Computed values

Formula; System; Method; Remark; ⁷¹Ga NMR quadrupolar coupling parameter C_Q [MHz]
low-density a-InGaZnO4 model with ρ = 5.53 g·cm⁻³; Ga atom (bonded to 4 O at 1.84 to 1.89 Å), no defects, quench #4; HSE06 on r2SCAN geometries; "such values missed their lab check; a learned potential made the glass"; 15.1